With HSE03, we obtain for an ultrathin sheet of WSSe (remark: doubtful) an ionization energy of 6.06 eV.

Calculations on an ultrathin sheet of WS₂ (tungsten disulfide) (uniaxial strain ε_yy = +0.8%, y in-plane and ⊥ shortest lattice vector) with DFT (PBEsol) yield an ionization energy of 5.75 eV.

Calculations on an ultrathin sheet of ordered W₀.₅Mo₀.₅Se₂ with DFT (PBEsol) yield an ionization energy of 5.04 eV.

With DFT (PBE), we obtain for an ultrathin sheet of GeSSe (remark: doubtful) an ionization energy of 6.01 eV.

Calculations on a sheet of BiSbTe3 (+1.5% biaxial strain in its plane) with PBE+D3 (remark: doubtful) yield an ionization energy of 4.42 eV.

Calculations on an ultrathin sheet of ordered ScInSe₀.₅S₁.₅Te with DFT (PBEsol) (remark: doubtful) yield an ionization energy of 5.48 eV.

Calculations on a sheet of InGaS2 (-1.5% uniaxial strain in its plane, at right angles to a shortest lattice vector) with MS2 (remark: doubtful) yield an ionization energy of 6.39 eV.

Calculations on an ultrathin sheet of Ge₂NBr (lattice fixed to that of Ge₂NI) with HSE06@PBE yield an ionization energy of 5.77 eV.

With HSE06 hybrid DFT, we obtain for an ultrathin sheet of ordered Sn₀.₅Si₀.₅S₀.₅Se₁.₅ (isotropic in-plane strain of +1.2%) (remark: doubtful) an ionization energy of 6.22 eV.

With DFT (PBEsol), we obtain for an ultrathin sheet of Ge₂SbScSe₅ (isotropic in-plane strain of +1%) (remark: doubtful) an ionization energy of 4.99 eV.

Calculations on an ultrathin sheet of Sb₂Te₃ (antimony telluride) with HSE06 hybrid DFT yield an ionization energy of 5.18 eV.

With PBE0@PBE, we obtain for a sheet of Mo2SSe3 (remark: doubtful) an ionization energy of 6.16 eV.